First-principles data

According to r2SCAN, InGaSSe₂ (Cc) (under biaxial strain of -1.5% in the (010) plane) has a lattice constant a of 6.805 Å, a lattice constant b of 11.92 Å, a lattice constant c of 6.788 Å, a density of 4.801 g/cm³, a mean distance to the nearest neighbour of 2.342 Å and a shortest distance from Ga to its first shell of neighbours of 2.210 Å.